{"formula": "Al20Cr2Yb", "sg": "Fd-3m, No. 227", "xc": "r²SCAN", "saturation magnetisation μ_0M_s [T]": 0.10, "spin polarisation at the Fermi level [%]": 9}
{"formula": "Ni2ScCaGe2", "sg": "P-3m1, No. 164", "xc": "r²SCAN", "Ge 4p orbital occupancy per atom": 3.5, "DOS-weighted average of E − E_F over occupied Ge 4p states [eV]": -2.75}
{"formula": "Rb2CdThO4", "sg": "P2/m", "xc": "r²SCAN", "splitting of the top two valence bands [eV]": 0.00}
{"formula": "InYbBa2Se5", "sg": "Cmc2_1, No. 36", "xc": "r2SCAN+rVV10", "In–Se nearest-neighbor distance [Å]": 2.52, "Yb–Se nearest-neighbor distance [Å]": 2.76, "Ba–Se nearest-neighbor distance [Å]": 3.25}